HSE06 hybrid DFT predicts that NbMoV4 intermetallic (I-4m2, No. 119) has a theoretical energy band gap of 0.00 eV.